| formula | space group | system | functional | calculated energy gap [eV] |
|---|---|---|---|---|
| MgNbPt2 | P4/mmm | - | r²SCAN-L | 0.0 |
| ordered Cs0.5Rb0.5BrF | I4mm | pressure: 4 GPa | r²SCAN+D3(BJ) | 2.8 |